With r²SCAN + SOC, we obtain for SnCl4·5H2O (space group C2/c) a SOC-induced valence-band spin splitting of 0.00 meV, a spin-splitting parameter α of the valence band of 0.00 eV Å, a conduction-electron spin splitting of 0.00 meV and a conduction-band spin-splitting constant α of 0.00 eV Å. With r²SCAN + SOC, we obtain for Zn2P2O7 (space group P-1) a SOC-induced valence-band spin splitting of 0.00 meV, a spin-splitting parameter α of the valence band of 0.00 eV Å, a conduction-electron spin splitting of 0.00 meV and a conduction-band spin-splitting constant α of 0.00 eV Å. With r²SCAN + SOC, we obtain for C7H17NO7S (space group P-1) a SOC-induced valence-band spin splitting of 0.00 meV, a spin-splitting parameter α of the valence band of 0.00 eV Å, a conduction-electron spin splitting of 0.00 meV and a conduction-band spin-splitting constant α of 0.00 eV Å. With r²SCAN + SOC, we obtain for CsIO3 (space group Pmn2_1) a SOC-induced valence-band spin splitting of 13 meV, a spin-splitting parameter α of the valence band of 0.20 eV Å, a conduction-electron spin splitting of 100 meV and a conduction-band spin-splitting constant α of 0.89 eV Å. With r²SCAN + SOC, we obtain for MgNbIrZn (space group F-43m) a SOC-induced valence-band spin splitting of 11 meV, a spin-splitting parameter α of the valence band of 0.24 eV Å, a conduction-electron spin splitting of 0.00 meV and a conduction-band spin-splitting constant α of 0.06 eV Å. Calculations on C4H10HgS2 (space group C2/c) with r²SCAN + SOC yield a SOC-induced valence-band spin splitting of 0.00 meV, a spin-splitting parameter α of the valence band of 0.00 eV Å, a conduction-electron spin splitting of 0.00 meV and a conduction-band spin-splitting constant α of 0.00 eV Å. Calculations on Ba4Ti3O10 (space group Fmm2) with r²SCAN + SOC yield a SOC-induced valence-band spin splitting of 0.00 meV and a conduction-electron spin splitting of 1 meV. Calculations on YCl3 (space group P-31c) with r²SCAN + SOC yield a SOC-induced valence-band spin splitting of 0.00 meV, a spin-splitting parameter α of the valence band of 0.00 eV Å, a conduction-electron spin splitting of 0.00 meV and a conduction-band spin-splitting constant α of 0.00 eV Å. With r²SCAN + SOC, we obtain for α-CuAlCl4 a SOC-induced valence-band spin splitting of 0.00 meV and a conduction-electron spin splitting of 0.00 meV. Calculations on Cu2TiS3 (space group Cc) with r²SCAN + SOC yield a SOC-induced valence-band spin splitting of 9 meV and a conduction-electron spin splitting of 11 meV. Calculations on Na3TaSe3S (space group R3m) with r²SCAN + SOC yield a SOC-induced valence-band spin splitting of 5 meV, a spin-splitting parameter α of the valence band of 0.08 eV Å, a conduction-electron spin splitting of 7 meV and a conduction-band spin-splitting constant α of 0.11 eV Å. With r²SCAN + SOC, we obtain for Na2TlBO3 (space group Pmmn) a SOC-induced valence-band spin splitting of 0.00 meV, a spin-splitting parameter α of the valence band of 0.00 eV Å, a conduction-electron spin splitting of 0.00 meV and a conduction-band spin-splitting constant α of 0.00 eV Å. Calculations on RbLiCdCl4 (space group P21/m) with r²SCAN + SOC yield a SOC-induced valence-band spin splitting of 0.00 meV, a spin-splitting parameter α of the valence band of 0.00 eV Å, a conduction-electron spin splitting of 0.00 meV and a conduction-band spin-splitting constant α of 0.00 eV Å. With r²SCAN + SOC, we obtain for CaZn3O4 (space group Amm2) a SOC-induced valence-band spin splitting of 0.00 meV and a conduction-electron spin splitting of 0.00 meV. Calculations on CaLuO(BO3) (space group Pnma) with r²SCAN + SOC yield a SOC-induced valence-band spin splitting of 0.00 meV, a spin-splitting parameter α of the valence band of 0.00 eV Å, a conduction-electron spin splitting of 0.00 meV and a conduction-band spin-splitting constant α of 0.00 eV Å. Calculations on AgCuHgSiS4 (space group I-4) with r²SCAN + SOC yield a SOC-induced valence-band spin splitting of 1 meV, a spin-splitting parameter α of the valence band of 0.10 eV Å and a conduction-electron spin splitting of 0.00 meV. Calculations on SeS (space group P2_12_12_1) with r²SCAN + SOC yield a SOC-induced valence-band spin splitting of 11 meV, a conduction-electron spin splitting of 8 meV and a conduction-band spin-splitting constant α of 0.10 eV Å. With r²SCAN + SOC, we obtain for C7H5Cl2NO2 (space group P212121) a SOC-induced valence-band spin splitting of 4 meV and a conduction-electron spin splitting of 0.00 meV. With r²SCAN + SOC, we obtain for Au2O2(SO4) (space group Pc) a SOC-induced valence-band spin splitting of 0.00 meV and a conduction-electron spin splitting of 6 meV. With r²SCAN + SOC, we obtain for ordered BaSe0.25S0.75 (space group P2/m) a SOC-induced valence-band spin splitting of 0.00 meV, a spin-splitting parameter α of the valence band of 0.00 eV Å, a conduction-electron spin splitting of 0.00 meV and a conduction-band spin-splitting constant α of 0.00 eV Å. Calculations on RbLiSeCl6 (space group P312) with r²SCAN + SOC yield a SOC-induced valence-band spin splitting of 23 meV and a conduction-electron spin splitting of 210 meV. With r²SCAN + SOC, we obtain for NbOCl2 (space group C2) a SOC-induced valence-band spin splitting of 2 meV and a conduction-electron spin splitting of 0.00 meV. With r²SCAN + SOC, we obtain for Li2Mg3Si2 (space group R3m) a SOC-induced valence-band spin splitting of 0.00 meV and a conduction-electron spin splitting of 0.00 meV. Calculations on C15H10Cl2N4O2 (space group P-1) with r²SCAN + SOC yield a SOC-induced valence-band spin splitting of 0.00 meV, a spin-splitting parameter α of the valence band of 0.00 eV Å, a conduction-electron spin splitting of 0.00 meV and a conduction-band spin-splitting constant α of 0.00 eV Å. Calculations on K2ZrSi2O7 (space group P2_1/c) with r²SCAN + SOC yield a SOC-induced valence-band spin splitting of 0.00 meV, a spin-splitting parameter α of the valence band of 0.00 eV Å, a conduction-electron spin splitting of 0.00 meV and a conduction-band spin-splitting constant α of 0.00 eV Å. With r²SCAN + SOC, we obtain for Ba7Br2Cl12 (space group P-6) a SOC-induced valence-band spin splitting of 0.00 meV and a conduction-electron spin splitting of 0.00 meV. With r²SCAN + SOC, we obtain for Cs2Pt(CN)4 (space group Imma) a SOC-induced valence-band spin splitting of 0.00 meV, a spin-splitting parameter α of the valence band of 0.00 eV Å, a conduction-electron spin splitting of 0.00 meV and a conduction-band spin-splitting constant α of 0.00 eV Å. Calculations on ZrNbO4 (space group C2/m) with r²SCAN + SOC yield a SOC-induced valence-band spin splitting of 0.00 meV, a spin-splitting parameter α of the valence band of 0.00 eV Å, a conduction-electron spin splitting of 0.00 meV and a conduction-band spin-splitting constant α of 0.00 eV Å. Calculations on K2WSe4 (space group Pnma) with r²SCAN + SOC yield a SOC-induced valence-band spin splitting of 0.00 meV, a spin-splitting parameter α of the valence band of 0.00 eV Å, a conduction-electron spin splitting of 0.00 meV and a conduction-band spin-splitting constant α of 0.00 eV Å. With r²SCAN + SOC, we obtain for BaSrH2Se (space group Cmcm) a SOC-induced valence-band spin splitting of 0.00 meV, a spin-splitting parameter α of the valence band of 0.00 eV Å, a conduction-electron spin splitting of 0.00 meV and a conduction-band spin-splitting constant α of 0.00 eV Å. Calculations on Fr2SnAt2Cl2 (space group I4/mmm) with r²SCAN + SOC yield a SOC-induced valence-band spin splitting of 0.00 meV, a spin-splitting parameter α of the valence band of 0.00 eV Å, a conduction-electron spin splitting of 0.00 meV and a conduction-band spin-splitting constant α of 0.00 eV Å. Calculations on K2Ba2US6 (space group C2/m) with r²SCAN + SOC yield a SOC-induced valence-band spin splitting of 0.00 meV, a spin-splitting parameter α of the valence band of 0.00 eV Å, a conduction-electron spin splitting of 0.00 meV and a conduction-band spin-splitting constant α of 0.00 eV Å.